{"compound": "tetragonal Al₃Hf", "space_group": "I4/mmm", "system": "tetragonal D0_22, Hf excess of 0.2 at.%", "method": "r2SCAN + transition-state theory with r2SCAN vibrations", "remark": "this method missed its lab check on diffusion in compounds; a lower path may exist", "activation energy for net-transport (non-tracer) diffusion of whole formula units in the basal plane at 300 °C [eV]": 2.61, "log10 D of whole formula units (D in cm²/s, net transport, not tracer) at 100 °C, perpendicular to the c axis": -39.0, "log10 D of whole formula units (D in cm²/s, net transport, not tracer) at 300 °C, perpendicular to the c axis": -26.7, "log10 D of whole formula units (D in cm²/s, net transport, not tracer) at 400 °C, perpendicular to the c axis": -23.3, "D_0,⟂c(formula unit), net transport, not tracer [cm²/s]": 0.0002, "ΔV* of the net-transport diffusivity of whole formula units (not tracer), in the basal plane [atomic volumes]": 0.34}